{"formula": "Y2Co5Ni5", "sg": "Pmmm", "case": "Pd at the Ni position (next to 4 Co and 4 Ni), on 1 of 10 sublattice sites", "xc": "r2SCAN meta-GGA", "DOS within ~0.4 eV of E_F [states/eV per atom]": 0.778, "near-E_F spin polarization [%]": -60.99, "total spin magnetic moment of the cell [Bohr magnetons]": 20.33, "largest on-site spin moment [Bohr magnetons]": 1.920}
{"formula": "Sn2HfF8", "case": "sheet", "xc": "r2SCAN meta-GGA", "valence band maximum below the vacuum level [eV]": 6.7}
{"formula": "MgAuBiTe3", "sg": "P21/m", "case": "(100) surface, 8.4 Å film", "xc": "HSE06 hybrid DFT", "remark": "doubtful: it includes the strain energy of another functional's geometry", "E_surf [J m⁻²]": 0.1}
{"formula": "Sc3Rh4Zn (10-10)", "sg": "R-3m", "case": "6.4-Å-thick slab", "xc": "PET-OMat-S (machine-learned potential)", "E_surf [J m⁻²]": 1.8}
{"formula": "NaSrCuF6", "sg": "P312", "case": "neutral Na self-interstitial, 27 atoms per supercell", "xc": "r2SCAN meta-GGA", "largest atomic shift in the host crystal [angstrom]": 0.417}
{"formula": "Ge", "sg": "I4/mmm", "xc": "r2SCAN meta-GGA", "DOS within ~0.4 eV of E_F [states/eV per atom]": 0.432}
{"formula": "TaMnTe2", "sg": "P2_1/c", "case": "2D form, 1-layer", "xc": "r2SCAN+D3(BJ)", "remark": "doubtful", "calculated VBM–CBM gap [eV]": 0.0}
{"formula": "MgAl2Se4", "sg": "P-42m", "case": "P at the Se position, on 1 of 16 sublattice sites", "xc": "HSE12", "calculated maximum gap around the Fermi energy [eV]": 2.116, "calculated E_LUMO − E_HOMO [eV]": 2.116, "total spin magnetic moment of the cell [Bohr magnetons]": 1, "largest on-site spin moment [Bohr magnetons]": 0.473}
{"formula": "CsLiCdO2 (010)", "sg": "P-1", "case": "16.9-Å-thick slab", "xc": "r2SCAN+D4", "remark": "doubtful: it includes the strain energy of another functional's geometry", "E_surf [J m⁻²]": 0.6}
{"formula": "Ag4CuIn", "sg": "Cm", "case": "neutral In vacancy (12-fold site), 36-atom cell", "xc": "GGA-PBEsol", "DOS within ~0.4 eV of E_F [states/eV per atom]": 0.289}
{"formula": "Ru4Co", "sg": "R-3m", "xc": "PBEsol+DMFT", "maximum long-time d-shell magnetic moment in the paramagnetic phase [Bohr magnetons]": 0.539, "largest instantaneous d-shell moment m_inst [Bohr magnetons]": 1.610, "mass enhancement m*/m": 1.429}
{"formula": "La2S3", "sg": "C2/m", "case": "neutral S vacancy (site 2 of 2), 30-atom cell", "xc": "GGA-PBEsol", "remark": "doubtful: the moment doesn't fit the electron count, so bands are partly filled on this k-mesh", "total spin magnetic moment of the cell [Bohr magnetons]": 1.222, "largest on-site spin moment [Bohr magnetons]": 0.076}